Computed values

We ran LAK on r2SCAN geometries on Sb-substituted ZnTe (F-43m, 3.12% Sb occupancy on the Te site, 5.6×10²⁰ cm⁻³) (non-SOC calculation, ordered array of charge-neutral dopants, undoped r2SCAN+rVV10 cell parameters) (remark: not checked against measurements) and found that its L-valley energy relative to the conduction band minimum in the undoped host is 0.255 eV and its change in L-valley energy upon doping, measured from the conduction band edge is -0.006 eV.
We ran TASK on r2SCAN geometries on S-substituted SiGe (F-43m, 1.56% S occupancy on the Si site, 3.7×10²⁰ cm⁻³) (alloy with chemical order, periodic uncharged dopants, r2SCAN-optimized lattice of the undoped material, site-symmetry group -43m, spin-orbit effects ignored) (remark: not checked against measurements; another form is close in energy, and other methods may prefer it; its carriers are neither clearly free nor bound) and found that its L-valley energy relative to the conduction band minimum in the undoped host is 0.541 eV.
We ran r²SCAN on C-substituted AlSb (F-43m, 1.56% C occupancy on the Al site, 2.7×10²⁰ cm⁻³) (non-SOC calculation, ordered array of charge-neutral dopants, undoped r2SCAN+rVV10 cell parameters) (remark: not checked against measurements) and found that its L-valley energy relative to the conduction band minimum in the undoped host is 0.229 eV, its change in L-valley energy upon doping, measured from the conduction band edge is 0.000 eV, its Γ-valley energy relative to the conduction band minimum in the undoped host is 0.626 eV and its Gamma-valley energy shift with respect to the CB edge due to doping is 0.009 eV.
When SiGe (F-43m) with O on 3.12% of the Ge sites (7.3×10²⁰ cm⁻³) (ordered alloy, periodic array of neutral dopants, at the undoped r2SCAN lattice, site symmetry mm2, no spin-orbit coupling) is calculated with HSE06 on r2SCAN geometries (remark: not checked against measurements), the L-valley energy relative to the conduction band minimum in the undoped host is 0.427 eV and the change in L-valley energy upon doping, measured from the conduction band edge is 0.080 eV.
When Mg-substituted SiGe (F-43m, 3.12% Mg occupancy on the Si site, 7.3×10²⁰ cm⁻³) (non-SOC calculation, ordered alloy host at its undoped r2SCAN lattice constants, periodic neutral impurity array) is calculated with TASK on r2SCAN geometries (remark: not checked against measurements), the L-valley energy relative to the conduction band minimum in the undoped host is 0.541 eV and the change in L-valley energy upon doping, measured from the conduction band edge is 0.017 eV.
When Sn-substituted AlSb (F-43m, 3.12% Sn occupancy on the Al site, 5.4×10²⁰ cm⁻³) (non-SOC calculation, ordered array of charge-neutral dopants, undoped r2SCAN+rVV10 cell parameters) is calculated with HSE06 on r2SCAN geometries (remark: not checked against measurements), the L-valley energy relative to the conduction band minimum in the undoped host is 0.191 eV and the Γ-valley energy relative to the conduction band minimum in the undoped host is 0.527 eV.
We ran LAK on r2SCAN geometries on Ge-substituted AlSb (F-43m, 1.56% Ge occupancy on the Sb site, 2.7×10²⁰ cm⁻³) (non-SOC calculation, ordered array of charge-neutral dopants, undoped r2SCAN+rVV10 cell parameters) (remark: not checked against measurements) and found that its L-valley energy relative to the conduction band minimum in the undoped host is 0.216 eV, its change in L-valley energy upon doping, measured from the conduction band edge is -0.005 eV, its Γ-valley energy relative to the conduction band minimum in the undoped host is 0.706 eV and its Gamma-valley energy shift with respect to the CB edge due to doping is -0.017 eV.
We ran r²SCAN on GaP (F-43m) with Te on 3.12% of the P sites (7.7×10²⁰ cm⁻³) (periodic array of neutral dopants, at the undoped r2SCAN lattice, no spin-orbit coupling) (remark: not checked against measurements) and found that its L-valley energy relative to the conduction band minimum in the undoped host is 0.184 eV, its change in L-valley energy upon doping, measured from the conduction band edge is 0.034 eV, its Γ-valley energy relative to the conduction band minimum in the undoped host is 0.486 eV and its Gamma-valley energy shift with respect to the CB edge due to doping is 0.032 eV.